DFT results

Formula; Space group; Theory; Shear modulus [GPa]; Young's modulus [GPa]
In₄Nb₃O₆; No. 187; r²SCAN+rVV10; 60; 154
Pt₄GaAlGe₂; No. 6; DFT (r2SCAN); 59; 157
Mg₄HfSn₄GeF₃₀; No. 1; DFT (r2SCAN); 25; 52
YAlBr₆; No. 2; DFT (r2SCAN); 4; 9
Hf₅Nb₄C₆; No. 12; DFT (r2SCAN); 128; 319
RhP₂O₆; No. 15; DFT (r2SCAN); 31; 76
LiSc2Zr3Pt4AuPb2Sn3; I-4m2; r²SCAN+rVV10; 61; 158
LiZr3Ga2N; Fd-3m; DFT (r2SCAN); 81; 198